Computed values

| Crystal | Case | Functional | Remark | Result |
|---|---|---|---|---|
| vapor-phase conversion of Ti(CH3)Cl3 to Ti(N(CH3)2)(CH3)Cl2 by ligand exchange with SiH3N(CH3)2 (byproduct SiH3Cl) | - | CCSD(T)//ωB97X-D3(BJ) | not checked against measurements | ΔH_r(T = 298 K) 0.3 kJ mol⁻¹ |
| WOCl4 + HF → W(OH)Cl4F (addition, gas phase) | - | PBE0-D3(BJ)//ωB97X-D3(BJ) | not checked against measurements | ΔH_r(T = 298 K) -3.5 kJ mol⁻¹ |
| gas-phase protolysis Pt(CH3)2(cod) + CH3SH → Pt(CH3S)(CH3)(cod) + CH4 | cod: 1,5-cyclooctadiene | PW6B95-D3(BJ)//ωB97X-D3(BJ) | the same calculation in ωB97M-V missed its lab check on transition metals' reaction enthalpies | ΔH_r(T = 298 K) -111.3 kJ mol⁻¹ |
| vapor-phase ligand metathesis of ReF6 with SiH2Cl2 giving ReHF5 and SiHCl2F | - | PW6B95-D3(BJ)//ωB97X-D3(BJ) | not checked against measurements; strong spin-orbit coupling is left out | ΔH_r(T = 298 K) -57.0 kJ mol⁻¹ |
| protolytic elimination of H2 from SiHCl2NH2 + NH3 to form SiCl2(NH2)2 in the gas phase | - | r²SCAN-D4//ωB97X-D3(BJ) | - | ΔH_r(T = 298 K) -72.3 kJ mol⁻¹ |
| the gas-phase ligand exchange NiCl2 + SiH2Cl2 → NiHCl + SiHCl3 | - | ωB97M-V//ωB97X-D3(BJ) | not checked against measurements | ΔH_r(T = 298 K) 46.8 kJ mol⁻¹; Δ_rG(100 °C, 1 bar) 42.2 kJ mol⁻¹; Δ_rG(200 °C, 1 bar) 40.3 kJ mol⁻¹; Δ_rG(300 °C, 1 bar) 38.3 kJ mol⁻¹; Δ_rG(400 °C, 1 bar) 36.2 kJ mol⁻¹ |
| gas-phase ligand exchange Ir(EtCp)(CO)2 + Al(CH3)3 → Ir(CH3)(CO)2 + Al(EtCp)(CH3)2 | - | ωB97M-V//ωB97X-D3(BJ) | not checked against measurements | ΔH_r(T = 298 K) 171.7 kJ mol⁻¹; Δ_rG(100 °C, 1 bar) 165.2 kJ mol⁻¹; Δ_rG(200 °C, 1 bar) 162.9 kJ mol⁻¹; Δ_rG(300 °C, 1 bar) 160.5 kJ mol⁻¹; Δ_rG(400 °C, 1 bar) 158.0 kJ mol⁻¹ |
| protolytic elimination of H2 from SiHFI2 + HF to form SiF2I2 in the gas phase | - | ωB97M-V//ωB97X-D3(BJ) | - | ΔH_r(T = 298 K) -130.3 kJ mol⁻¹; Δ_rG(100 °C, 1 bar) -118.9 kJ mol⁻¹; Δ_rG(200 °C, 1 bar) -116.1 kJ mol⁻¹; Δ_rG(300 °C, 1 bar) -113.5 kJ mol⁻¹; Δ_rG(400 °C, 1 bar) -111.0 kJ mol⁻¹ |
| protolytic elimination of HF from IrF6 + CH3SH to form Ir(CH3S)F5 in the gas phase | - | ωB97M-V//ωB97X-D3(BJ) | this method missed its lab check on transition metals' reaction enthalpies; spin-contaminated; a ground state's spin is unsure; strong spin-orbit coupling is left out | ΔH_r(T = 298 K) -126.5 kJ mol⁻¹; Δ_rG(100 °C, 1 bar) -127.2 kJ mol⁻¹; Δ_rG(200 °C, 1 bar) -127.3 kJ mol⁻¹; Δ_rG(300 °C, 1 bar) -127.6 kJ mol⁻¹; Δ_rG(400 °C, 1 bar) -127.9 kJ mol⁻¹ |
| NiCl2 + SiCl3 → NiCl + SiCl4 (abstraction, gas phase) | - | CCSD(T)//ωB97X-D3(BJ) | the same calculation in ωB97M-V missed its lab check on transition metals' reaction enthalpies | ΔH_r(T = 298 K) -95.7 kJ mol⁻¹ |
| protolytic elimination of CH4 from AlH(CH3)(OH) + H2O to form AlH(OH)2 in the gas phase | - | ωB97M-V//ωB97X-D3(BJ) | - | ΔH_r(T = 298 K) -138.9 kJ mol⁻¹; Δ_rG(100 °C, 1 bar) -132.3 kJ mol⁻¹; Δ_rG(200 °C, 1 bar) -130.8 kJ mol⁻¹; Δ_rG(300 °C, 1 bar) -129.3 kJ mol⁻¹; Δ_rG(400 °C, 1 bar) -127.7 kJ mol⁻¹ |
| TiF4 + GeH3 → TiF3 + GeH3F (abstraction, gas phase) | - | ωB97M-V//ωB97X-D3(BJ) | this method missed its lab check on transition metals' reaction enthalpies | ΔH_r(T = 298 K) 7.0 kJ mol⁻¹; Δ_rG(100 °C, 1 bar) 0.8 kJ mol⁻¹; Δ_rG(200 °C, 1 bar) -0.6 kJ mol⁻¹; Δ_rG(300 °C, 1 bar) -1.8 kJ mol⁻¹; Δ_rG(400 °C, 1 bar) -3.0 kJ mol⁻¹ |
| protolytic elimination of HCl from WOCl3I + HI to form WOCl2I2 in the gas phase | - | r²SCAN-D4//ωB97X-D3(BJ) | the same calculation in ωB97M-V missed its lab check on transition metals' reaction enthalpies | ΔH_r(T = 298 K) 9.4 kJ mol⁻¹ |
| the gas-phase ligand exchange GaF3 + GeH4 → GaHF2 + GeH3F | - | ωB97M-V//ωB97X-D3(BJ) | not checked against measurements | ΔH_r(T = 298 K) -3.9 kJ mol⁻¹; Δ_rG(100 °C, 1 bar) -11.4 kJ mol⁻¹; Δ_rG(200 °C, 1 bar) -13.4 kJ mol⁻¹; Δ_rG(300 °C, 1 bar) -15.5 kJ mol⁻¹; Δ_rG(400 °C, 1 bar) -17.6 kJ mol⁻¹ |
| gas-phase abstraction MoH2(EtCp)2 + H → MoH(EtCp)2 + H2 | - | PW6B95-D3(BJ)//ωB97X-D3(BJ) | the same calculation in ωB97M-V missed its lab check on transition metals' reaction enthalpies | ΔH_r(T = 298 K) -153.1 kJ mol⁻¹ |
| the gas-phase silylation NiCl2 + SiH2Cl2 → Ni(SiHCl2)Cl + HCl | - | r²SCAN-D4//ωB97X-D3(BJ) | not checked against measurements; an atom bridges the metal and another atom in the product | ΔH_r(T = 298 K) 75.8 kJ mol⁻¹ |